DFT results

| Formula | Case | Functional | Remark | Absorption energy of N relative to NH3(g) − 3/2 H2(g) (negative = exothermic) [eV] | Energy relative to adsorbed N [eV] |
|---|---|---|---|---|---|
| interstitial N beneath the mixed Si/Ti-terminated (131) surface of C54 TiSi2 | axis order a < b < c, 1.4 N·nm⁻², most stable subsurface site within the first 2.15 Å | rev-vdW-DF2 | this method missed its lab check on pure metals | 0.56 | 1.34 |